Calculated properties

* HfO₂ [No. 29], point defect Oᵢ, charge +1, spin 1/2, about C1 symmetry, nucleus: O with 3 Hf at 2.06 to 2.15 Å, 2.55 Å from the atom with the most spin: r²SCAN on HSE06 geometries (remark: this charge is never the stable one; the electron may be partly the host's own) e²qQ/h for ¹⁷O 2.37 MHz, Voronoi spin population of the atom 0.046 electrons
* underdense amorphous InGaZnO₄ of density 4.75 g/cm³, O atom (bonded to 1 Ga and 2 Zn at 1.83 to 2.02 Å), quenched, defect-free, sample ID 5: r²SCAN with semicore states (remark: such values missed their lab check; a learned potential made the glass) C_Q(¹⁷O) 5.24 MHz
* SiMe3(OEt) adsorbed on amorphous SiO2 with 4.1 F per nm², coverage 0.69 per nm², intact: r²SCAN+rVV10 (remark: one small patch, and a learned potential made the glass; the surface is metastable, as it has a lower form) surface preparation energy (distortion to the adsorption geometry) 0.04 eV, molecular deformation energy on adsorption 0.05 eV, adsorbate-surface interaction energy E_int at the adsorbed geometry -0.74 eV, Ec^nl contribution to E_ads -0.54 eV
* diamond cubic Si [No. 227], nearest-neighbor S_Si–C_Si pair, charge +1, spin 1/2, about C3v symmetry, nucleus: Si with 4 Si at 2.36 Å, 7.19 Å from the atom with the most spin, mean of 3 alike: r²SCAN on HSE06 geometries (remark: sensitive to the k-mesh) Voronoi spin population of the atom 0.006 electrons
* asymmetric 33° grain boundary in hexagonal close-packed ruthenium with boundary planes (1̄ 4̄ 5 14)/(1̄ 5̄ 6 13): PBEsol + Landauer transport (remark: the same calculation in r2SCAN missed its lab check) specific resistance 0.684 fΩ m², mean electron reflectivity seen from the (1̄ 4̄ 5 14) grain 54.3 %, mean electron reflectivity seen from the (1̄ 5̄ 6 13) grain 54.6 %, Landauer conductance divided by cross-sectional area 0.7963 ×10¹⁵ S/m²
* H-covered 4H-SiC(0001) with bilayer steps, apart from the reacting sites, reaction SiH4(g) → SiH3* + H* (dissociative adsorption; SiH3 goes to the C atom and H to the Si atom) at an atom of a step's edge and a top atom bonded to it (bare C and bare Si), 2.62 nm² slab cell: r²SCAN+rVV10 R(Si-C) in the transition-state geometry, new bond 2.69 Å, R(H-Si) in the transition-state geometry, new bond 1.70 Å, R(Si-H) in the transition-state geometry, bond broken 1.63 Å, lower bound on ν_imag at the transition state 146 cm-1